First-principles data

Crystal & Symmetry & System & Functional & Result \\
\hline
Ta$_{2}$Hf$_{2}$Y$_{3}$LaN$_{10}$ & P1 & - & r2SCAN meta-GGA & volume 14.8 Å³ per atom \\
Mg3Al2Ge3P8 & P-4 & - & r2SCAN meta-GGA & volume 21.6 Å³ per atom \\
Zr$_{5}$BSb$_{3}$ & P6$_{3}$/mcm & - & r2SCAN meta-GGA & density 7.64 g/cm³; energy above competing phases -13 meV/atom; cohesive energy 5.59 eV/atom; states at Fermi level 0.31 per eV per atom \\
LiSrLa3ZnSb2O12 & R3 & - & r2SCAN meta-GGA & density 6.60 g/cm³; energy above competing phases 9 meV/atom; cohesive energy 5.49 eV/atom \\
magnesium dichromate (MgCr$_{2}$O$_{7}$) & Pa$\bar{3}$ & - & r2SCAN meta-GGA & density 2.46 g/cm³; energy above competing phases 7 meV/atom; cohesive energy 4.89 eV/atom \\
chalcopyrite magnesium silicon arsenide & I$\bar{4}$2d & H$_\text{i}$ & r2SCAN, against HSE06's band edges & defect's donor level, below the conduction-band bottom 0.74 eV; defect's deepest level, from the nearer band edge 0.74 eV; defect's acceptor level, above the valence-band top 1.08 eV; formation energy of interstitial H⁺ at the valence-band top 0.79 eV \\
KNaBa4C12H7 & P3m1 & - & r2SCAN meta-GGA & shear modulus 48 GPa; Young's modulus 116 GPa \\
Ni$_{4}$B$_{3}$(201) slab & Pnma & nonmagnetic calculation & r2SCAN meta-GGA & surface energy 2.47 J/m² \\